compound & case & functional & calculated energy band gap [eV] \\
\hline
antifluorite K₂Te & (111) surface, 4.8 Å thick film & r2SCAN meta-GGA & 2.46 \\